Formula  Symmetry  System  Functional  Remark  Result
amorphous In-Zn oxide (In:Zn = 5:1)  -  Zn atom (bonded to 4 O; 3.98 Å from the defect) at interstitial H (charge -1; as a hydroxyl; nearest metals Zn at 2.2 Å, In at 2.4 Å, In at 2.5 Å, In at 2.7 Å and In at 3.1 Å)  HSE06 on r2SCAN geometries  such values missed their lab check; a learned potential made the glass; the structure isn't a minimum in HSE06; it may ionize in a larger cell; metals trap two of the electrons, and in HSE06 such forms are almost never as stable as charge +1; includes a lasting rearrangement of the glass  ⁶⁷Zn quadrupolar coupling constant C_Q 18.5 MHz
initially bare rutile TiO2(110), after replacing 3.5 O per nm² by S  -  surface unit cell of 1.15 nm²  HSE06//r2SCAN+rVV10  sensitive to the slab's thickness  valence band edge of the top half of the slab, referenced to the vacuum level -7.33 eV; conduction band minimum of the slab's upper half relative to vacuum -5.12 eV
individual bismuth atom adsorbed on Si(111) whose outermost atoms are each terminated by one fluorine atom  -  -  r2SCAN+rVV10  an idealized termination  shortest distance to an F atom at the transition state of the lowest-barrier hop 3.46 angstrom; saddle-point height over the outermost atom of the clean surface, lowest-energy hopping path 2.84 angstrom; net atomic charge from Bader analysis at the saddle of the easiest hop 0.09 e; magnitude of the Hirshfeld atomic spin population N↑ − N↓ of the adatom at the easiest hop's saddle point 2.85 μ_B
O-vacancy defect in a-In-Si-Zn-O of metal composition In:Si:Zn = 3:1:2 (atomic)  -  -  r2SCAN  a learned potential made the glass; probably too shallow; leaves out levels buried in the valence band; some of its traps are shallow in r2SCAN, and may ionise in a larger cell  site-to-site standard deviation of the filled Kohn-Sham defect level, q = 0 0.28 eV
regular Al-O bond near the interface of Al2O3 on As-terminated GaAs(001)  -  2.7 Å into the amorphous Al2O3 from interface 1, the upper As-terminated (001) face of GaAs against Al2O3, total charge 0, reaction: Al-O + H2 → Al-H + H-O  HISS  one path at one site in one model; the bonds that change differ from those named; not checked against measurements  activation barrier in the forward direction 0.99 eV; reverse barrier 0.97 eV; reaction energy 0.02 eV
wurtzite zinc oxide  P63mc, hexagonal  vacancy on the zinc sublattice adjacent to a nitrogen-on-oxygen substitution (V_Zn–N_O), charge -2, Cs symmetry, local vibrational mode: the highest of 3  HSE06 at r2SCAN's lattice  its lab check passed, but had no case like this  harmonic wavenumber 664 cm^-1
gaseous Ni(acac)2  -  name: bis(acetylacetonato)nickel  binary-encounter-Bethe (BEB) theory on G0W0 levels//ωB97X-D3(BJ)  not checked against measurements; a ground state's spin is unsure; spin-contaminated  peak value of the total electron ionisation cross-section Q_ion 35.5 Å²; electron impact energy at maximum σ_ion 84 eV
SiH3Cl on Si-terminated Mo3Si(110) with 17.7 F atoms per nm² preadsorbed  -  1.35 nm² surface supercell  optB88-vdW//rev-vdW-DF2  the same calculation in rev-vdW-DF2 missed its lab check on clean surfaces; the surface itself rearranges  binding energy to the surface (negative if bound) -0.38 eV
the intermediate in the aqueous cleavage of the Ge-Si bond of GeH2(SiH3)-SiH3 (a cluster model of SiGe) by F⁻  -  1 further explicit water, etchant at 1 mol/L, direct path with no adduct; at this point: with the bond broken and a new group on the center  ωB97M-V/SMD//B3LYP-D4  -  intrinsic atomic orbital (IAO) charge on the Ge center 0.69 e; intrinsic atomic orbital (IAO) charge of the departing silicon -0.29 e
a-HfO2 on a-InGa3Zn2O8  -  Hf atom (bonded to 5 O at 1.94 to 2.41 Å and 1 F at 1.99 Å; bonded to the added F; 0.6 Å into the amorphous HfO2 from the interface) at an O vacancy with added F (charge +1; 1.1 Å into the amorphous InGa3Zn2O8 from the interface) in a stack  r2SCAN ΔSCF on HSE06 geometries  atoms' shifts narrowly missed their lab check; one small model of the interface; includes a wider rearrangement of the stack; the frozen core made Hf's shifts 21% too large in test molecules  EB − ⟨EB⟩ for Hf 4f (average taken inside the amorphous HfO2 without the defect) 0.30 eV
clean InN(10-10)  -  reaction NH2N(CH3)2(g) → NH2* + N(CH3)2* (dissociative adsorption; NH2 goes to the In atom and N(CH3)2 to the N atom) at two bonded surface atoms (bare In and bare N), 1.61 nm² cell  r2SCAN+rVV10  not checked against measurements; a carrier lies partly on the slab's underside  reactant adsorption energy (negative if bound) -2.07 eV; product energy referenced to the separated reactants -2.34 eV
zinc-blende GaAs  F-43m  Pt on Ga's site, charge -2, spin 1/2, about Cs symmetry, nucleus: Pt with 4 As at 2.41 to 2.42 Å, part of the defect and with the most spin  HSE06  transition-metal guests' couplings missed their lab check; the orbital term is left out, and may be large  axial component (A∥ − A_iso)/2 of the ¹⁹⁵Pt hyperfine tensor 238 MHz
amorphous In-Zn-O with In:Zn = 1:5  -  Zn atom (bonded to 4 O; 3.28 Å from the defect) at an O vacancy (charge +2; the missing O was bonded to 4 Zn; nearest metals Zn at 2.0 Å, Zn at 2.1 Å, Zn at 2.3 Å, Zn at 2.5 Å and Zn at 3.3 Å)  LAK on r2SCAN geometries  such values missed their lab check; a learned potential made the glass; includes a lasting rearrangement of the glass; the sign means little, as η is near 1  ⁶⁷Zn quadrupolar coupling constant C_Q 13.0 MHz
amorphous phase of Al3O3N  -  reaction Al-N + HCl → Al-Cl + H-N of one molecule with one Al-N bond, at one 1.97 Å bond picked for a low transition state and for a low product, with the attacked Al bonded to 2 O and 2 N, and the leaving N to 4 Al at angles of 106°, 113° and 117° to the bond, in the product  r2SCAN+rVV10  a learned potential made the glass; other bonds change too; the molecule falls apart with no barrier  net charge on the attacked Al by Bader partitioning 2.47 e; q_Bader(leaving N) -2.04 e; net Bader charge on the reacting molecule's Cl -0.85 e; Bader charge of the transferred hydrogen 0.42 e
amorphous mixed oxide of indium, gallium and zinc in the atomic proportions 1:4:1  -  O atom (neighbours Ga at 1.91 Å (which has 5 O), Ga at 2.02 Å (4 O), In at 2.32 Å (6 O), In at 2.35 Å (6 O); 1.75 Å from the defect) at an O vacancy (charge +2; the missing O was bonded to 3 Ga; nearest metals Ga at 1.6 Å, Ga at 2.3 Å, Ga at 3.0 Å, Ga at 3.2 Å and Ga at 3.3 Å)  LAK on r2SCAN geometries  such values missed their lab check; a learned potential made the glass; includes a lasting rearrangement of the glass  ¹⁷O quadrupole coupling constant (C_Q) -2.69 MHz; EFG asymmetry parameter η 0.82
monoclinic hafnium oxide  P21/c, monoclinic  yttrium-on-hafnium substitution adjacent to a scandium-on-hafnium substitution (Y_Hf–Sc_Hf), charge -1, spin 1/2, about C1 symmetry, nucleus: Hf with 7 O at 2.02 to 2.21 Å, 2.17 Å from the atom with the most spin  r2SCAN on HSE06 geometries  this charge is never the stable one; the isotropic part lacks core polarization  ¹⁷⁷Hf isotropic hyperfine parameter a_iso -17.0 MHz; axial part (A∥ − A_iso)/2 of the ¹⁷⁷Hf hyperfine tensor -0.57 MHz
amorphous Ta2O5 with one added Ge atom  -  net charge +4, mean of the cells  r2SCAN  not checked against measurements; a learned potential made the glass; a lower path may be missing  Em for migration 10 Å away from the lowest-energy site 2.81 eV
reaction Al(C2H5)(dmap)* → Al(dmap)* + C2H5* on Al/Cu-terminated η2-CuAl(001) (axes b < c < a)  -  dmap: 1-dimethylamino-2-propoxide  rev-vdW-DF2  this method missed its lab check  activation energy (Ea) relative to the adsorbed reactant state 0.79 eV
a free-standing (111) film of 6 cation layers cut from monoclinic (P21/c) Hf0.5Zr0.5O2  -  Hf and Zr in alternate planes, bare, doped with 1 La for Hf and 1 interstitial H per 49 Å² cell, dopants in the second cation layer  r2SCAN on r2SCAN+rVV10 geometries  the same calculation in r2SCAN+rVV10 missed its lab check  E_seg vs. slab center (negative favors segregation) -1.035 eV per La
SiC (silicon carbide)  P63mc, hexagonal  Fe_Si at the Si core of the basal-plane 90° Shockley partial dislocation, 4H polytype, Burgers vector 1/3⟨1-100⟩, line along ⟨11-20⟩, glide plane (0001), core structure: glide set, with the double-period reconstruction, one defect per 12.3 Å of line  r2SCAN  this method missed its lab check in Si  defect–dislocation binding energy at midgap EF, q = 0 at the core and q = -1 in the bulk, positive for attraction 1.38 eV; Eb to the dislocation (q = +1, Eb > 0 attractive) 2.09 eV; Eb to the dislocation (q = 0, Eb > 0 attractive) 1.84 eV; Eb to the dislocation (q = -1, Eb > 0 attractive) 1.11 eV; Eb to the dislocation (q = -2, Eb > 0 attractive) 1.11 eV
reaction SiH3N(CH3)2* → N(CH3)2* + SiH3* on Si-terminated CoSi2(111) precovered with 2.7 Me-amd per nm²  -  1.49 nm² cell, Me-amd: N,N'-dimethylacetamidinate  r2SCAN+rVV10//rev-vdW-DF2  the same calculation in rev-vdW-DF2 missed its lab check on clean surfaces' barriers; the layer has a lower arrangement that the search missed; the layer rearranges into a higher form than its reference, and a lower one may exist; only an estimate, as no saddle converged; it binds differently on the clean surface; the clean surface's cell may differ in width; the clean surface's value is doubtful  change in transition-state energy from the clean surface, with both energies relative to the gas 1.04 eV
ZrSi2 (zirconium disilicide)  Cmcm, orthorhombic  manganese-on-silicon substitution (Mn_Si), most favorable crystallographically distinct site, rich conditions limited only by the pure elements or spontaneous vacancies, no other intermetallics or compounds included  r2SCAN  not checked against measurements  solution energy of Mn under Zr-rich conditions, relative to bulk Mn -0.17 eV; solution energy of Mn under Si-rich conditions, relative to bulk Mn 0.62 eV
NiAl (nickel monoaluminide)  Pm-3m, cubic  beryllium diffusing by the vacancy mechanism, substituting for Al, as a complex with a vacant Al site  RPBE on r2SCAN geometries  not checked against measurements; an upper bound; activation energies built on it missed their lab check  migration barrier in all three dimensions 1.77 eV; highest transition-state energy among the impurity hops, referenced to the ground-state impurity–vacancy complex 1.61 eV
reaction AlH2(Cp)* → AlH2* + (Cp)* on Al/Cu-terminated θ-CuAl2(101)  -  -  harmonic transition-state theory on RPBE//rev-vdW-DF2  no saddle was found on the path  log10 of the forward rate coefficient in s⁻¹ at 200 °C 7.3; log10 of the forward rate coefficient in s⁻¹ at 300 °C 8.4; log10 of the forward rate coefficient in s⁻¹ at 400 °C 9.2; log₁₀(k_−1/s⁻¹), reverse step, per site with θ = 1 for each reacting adsorbate, T = 300 °C 9.2; base-10 logarithm of the reactive sticking coefficient at 300 °C -4.6